MgInAl (space group P4/nmm) was studied in r²SCAN, where its atomic volume equals 21 Å³/atom. Within MACE-MPA-0 (machine-learned potential), orthorhombic MnLi2Br2Cl2 (space group Pmm2, No. 25) is found to have an E_form of -1.5 eV per atom. Within GGA-PBEsol, a Co_{Cu} center in rhombohedral CuPt3Ca2 (space group R-3m, No. 166) (substitution level 1/4) is found to have a DOS near E_F (about ±0.4 eV) of 0.574 states/eV per atom, a spin polarization near E_F of -11.23 %, a net magnetic moment of the simulation cell (spin only) of 2.102 μB and a maximum site-projected spin moment of 1.531 μB. Within r²SCAN+D3(BJ), a sheet of NbMo4SSe9 (space group Cm) (2 layers) is found to have a mean NN distance of 2.498 Å, a thickness excluding van der Waals radii of 9.705 Å and a mean layer spacing of 6.331 Å. A neutral V_{Rh} center (site 3 of 3) in orthorhombic Rh5IrMo2 (space group Amm2, No. 38) (32-atom host supercell, chemical potentials taken from the elemental phases) was studied in HSE (remark: doubtful: it includes the strain energy of another functional's geometry), where its formation enthalpy equals 2.7 eV. A (001)-oriented surface of tetragonal MgK2H4 (space group I4/mmm, No. 139) (20.1 Å thick film) was studied in PBEsol+D3(BJ), where its valence band maximum below the vacuum level equals 3.5 eV. A Si_{Sb} center (next to 3 Ag) in hexagonal AuAgBa2Sb2 (space group P-6m2, No. 187) (substitution level 1/8) was studied in r²SCAN+SOC, where its energy of substitution equals 1.7 eV. tetragonal Co4Nb2V3Hf3 (space group I4/mmm, No. 139) was studied in HSE, where its calculated band-gap energy equals 0.0 eV. The (010) surface of Sr2CaGa2Ge2 (space group Immm) (4.6 Å film) was studied in r²SCAN, where its electron work function equals 2.8 eV. Within rev-vdW-DF2, a (110)-oriented surface of tetragonal Pt4MoW (space group P4/mmm, No. 123) (5.8 Å thick film) is found to have a calculated band-gap energy of 0.0 eV. Within GGA-PBEsol, a neutral F_{i} center in monoclinic Li3K2Br5 (space group C2/m, No. 12) (30-atom host supercell, chemical potentials taken from the elemental phases) is found to have a formation enthalpy of -1.5 eV. Within r²SCAN+SOC, a S_{P} center in cubic IrBaP (space group P213, No. 198) (substitution level 1/8) is found to have a DOS near E_F (about ±0.4 eV) of 0.261 states/eV per atom.